Computed values

* Sb4Se2STe3 (space group No. 8): rSCAN (remark: doubtful: it includes the strain energy of another functional's geometry) energy of mixing from Sb4S3Te3 and Sb4Se3Te3 in the Cm structure 19.93 meV/atom